Computed values

formula  symmetry  theory  result
CeO8P2Sr  C2/m, no. 12  the Bethe-Salpeter equation (on r2SCAN's bands)  BSE binding energy of the lowest singlet exciton 1.204 eV; exciton singlet–triplet splitting 49.4 meV; energy difference ΔE between the first non-dark singlet state and the lowest singlet state 210 meV
cadmium aluminum oxide Cd4Al6O13  I-43m, no. 217  the Bethe-Salpeter equation (on r2SCAN's bands)  BSE binding energy of the lowest singlet exciton 0.709 eV; exciton singlet–triplet splitting 286.1 meV; first bright exciton's oscillator strength in its most strongly absorbed polarisation 2.66 per nm³; total oscillator strength per unit volume of the lowest-energy bright exciton 2.66 per nm³; energy difference ΔE between the first non-dark singlet state and the lowest singlet state 0.000 meV; energy separation from S1 to the first bright excitonic state 0.000 meV